{"compound": "CaLa2Ni4Al2", "space_group": "C2/m", "method": "DFT (r2SCAN)", "elastic stiffness constant C46 [GPa]": 5.8}
{"compound": "Tl2CuSnBr5", "space_group": "Cmc21", "method": "r2SCAN+rVV10", "average Bader volume of Tl [Å3]": 29.8, "average Bader volume of Cu [Å3]": 15.6, "average Bader volume of Sn [Å3]": 24.5, "average Bader volume of Br [Å3]": 34.2}
{"compound": "Ti2Co3Zn2", "space_group": "R-3m", "method": "DFT (r2SCAN)", "net spin moment [Bohr magnetons per atom]": 0.00}
{"compound": "CoZr6Br15", "space_group": "Im-3m", "method": "r2SCAN+rVV10", "E above hull [meV atom⁻¹]": 0.0, "cohesive energy (E_coh) [eV per atom]": 4.41, "crystal density [g/cc]": 4.94}